Compound; Symmetry; System; Functional; Remark; Result
Ti2CoNiGe2; Pmn21; +1.2% biaxial strain in the (001) plane; DFT-r2SCAN; -; mean density of states in a window of roughly ±0.4 eV centred on EF 0.680 states/eV per atom
Sb8Se3S; P3m1; -; PBE+D3(BJ); doubtful; mean density of states in a window of roughly ±0.4 eV centred on EF 0.443 states/eV per atom
MnFeNi₂; P4/mmm; -; DFT-PBE; -; "mean density of states in a window of roughly ±0.4 eV centred on EF 0.876 states/eV per atom; largest on-site spin moment 3.204 μB"
ZrNb₅CN₅; P4mm; -; DFT-PBEsol; -; mean density of states in a window of roughly ±0.4 eV centred on EF 0.449 states/eV per atom
As₃Ga₃N₄Sb₂; P3m1; under 1 GPa; rVV10; -; mean density of states in a window of roughly ±0.4 eV centred on EF 0.352 states/eV per atom
Ti3VSi8; Amm2; -1.6% biaxial strain in the (001) plane; DFT (LDA); -; "mean density of states in a window of roughly ±0.4 eV centred on EF 0.358 states/eV per atom; energy difference ΔE with respect to the unstrained lattice 8.763 meV atom⁻¹; avg. in-plane stress (+ = tension) -6.729 GPa"
WMoN2; P3m1; +2.4% biaxial strain in the (0001) plane; DFT-PBE; -; "mean density of states in a window of roughly ±0.4 eV centred on EF 0.741 states/eV per atom; energy difference ΔE with respect to the unstrained lattice 13.76 meV atom⁻¹; avg. in-plane stress (+ = tension) 6.882 GPa"
Na2FeCdAs2; P-4m2; spins ferromagnetic; DFT-PBE; -; "mean density of states in a window of roughly ±0.4 eV centred on EF 0.642 states/eV per atom; spin polarization P close to the Fermi level -64.13 %; largest on-site spin moment 2.861 μB"